Computed values

crystal	symmetry	system	method	result
monoclinic SrCaPtLi	Cm, no. 8	-	HSE	density of states within about 0.4 eV of the Fermi level 0.476 states/eV per atom; energy of mixing from Sr2PtLi and Ca2PtLi in the R3m structure 0.916 meV/atom
hexagonal YAlCO	P63mc, no. 186	-	MACE-MPA-0 (machine-learned potential)	lowest optical phonon at the zone centre (negative if imaginary) 96.84 cm⁻¹
orthorhombic ordered Zr1.5Ti1.5CN2	Pmm2, no. 25	-	r²SCAN	density of states within about 0.4 eV of the Fermi level 0.329 states/eV per atom
rhombohedral Au12InSi	R-3, no. 148	-	PET-OMAD-S (machine-learned potential)	bulk modulus 136 GPa
monoclinic Sn3Ge2Si7	Pm, no. 6	As_Ge (next to 3 Si and 1 Sn), 1 in 8	r²SCAN	lattice constant a 7.094 Å; lattice constant b 4.079 Å; lattice constant c 9.879 Å; mean distance from the doped site to its 4 nearest neighbours 2.518 Å; change in volume per atom 0.211 %
monoclinic ordered Li3Ba2Ta0.5Nb0.5N4	C2, no. 5	-	HSE	calculated band gap 3.44 eV
monoclinic Bi2InS4I	C2/m, no. 12	-	HISS+SOC	calculated band gap 1.72 eV
tetragonal TiCoAl5	P4/mmm, no. 123	-	WC	density of states within about 0.4 eV of the Fermi level 0.429 states/eV per atom